Calculated properties

Calculations on Ga2S2Te (space group I41md) (uniaxial strain ε = +0.5% along [100]) with DSH yield a calculated smallest direct gap of 3.602 eV.